{"formula": "α-cristobalite SiO2(101) with 4.9 single silanols per nm²", "case": "band of the symmetric C-H stretch of CH3 bonded to C (2 modes per cell) at the reacting site after the step O-H* + Hf(MeCp)2Me(OMe) → O-Hf(MeCp)2Me* + MeOH, 1.6 nm² cell", "xc": "DFT (PBEsol)", "remark": "the product may have lower forms", "mean internuclear distance r of the bonds taking part in the stretch [Å]": 1.104}
{"formula": "β-Si3N4(10-10) covered with NH2 (4.5 nm⁻²) and NH (4.5 nm⁻²)", "case": "band of the antisymmetric N-H stretch of NH2 bonded to Si (one mode per cell) at the reacting site after the step N-H* + Hf(NMe2)4 → N-Hf(NMe2)3* + HNMe2, 1.3 nm² cell", "xc": "r2SCAN+rVV10", "remark": "the product may have lower forms", "mean internuclear distance r of the bonds taking part in the stretch [Å]": 1.010, "Cartesian harmonic force constant k coupling the two atoms along their bond [eV/Å²]": 42.4}
{"formula": "clean silicon (100) surface with p(2×2) dimer buckling", "case": "band of the antisymmetric Si-C stretch of CH3 bonded to Si (mixed with the rock of CH3 bonded to Si; 2 modes per cell) at the reacting site after the step SiMe3(NMe2) → SiMe3* + NMe2*, 1.2 nm² cell", "xc": "rev-vdW-DF2", "remark": "the product may have lower forms", "mean internuclear distance r of the bonds taking part in the stretch [Å]": 1.886}